Simulation summary

formula	system	theory	remark	result
atomic C on the Si-terminated MnP-type RhSi(011) surface	axes b < a < c, 1.3 C atoms/nm², most stable site	rev-vdW-DF2	this method missed its lab check on pure metals	chemisorption energy of C for μ_C = E(CH$_4$) − 2 E(H$_2$) (gas-phase references, negative if exothermic) 2.83 eV
isolated Ar atom on unsupported monolayer WSe$_2$ (1H phase) with one upper-surface Se vacancy	-	rev-vdW-DF2 on r2SCAN+rVV10 geometries	r2SCAN+rVV10 missed its lab check on the few such cases measured	physisorption adsorption energy at the upper-surface minimum, negative if favorable -0.093 eV